Simulation summary

formula, case, functional, remark, result
Rh(CH3C(O)CHC(CH2)O)(C2H4)2 adsorbed on Rh(100), -, RPBE//rev-vdW-DF2, "the same calculation in rev-vdW-DF2 missed its lab check; some starts fell apart, so it may be short-lived", "formation energy (against Rh(s), CH4(g), H2O(g) and H2(g)) 11.22 eV"
incoming H atom adsorbed on Ir(211) with 3.7 B per nm² already on the surface, 1.09 nm² of surface per periodic cell, r²SCAN+rVV10//rev-vdW-DF2, the same calculation in rev-vdW-DF2 missed its lab check on clean surfaces, formation energy (against H2(g)) -0.84 eV; change in adsorption energy from the clean surface (positive if weaker) 0.07 eV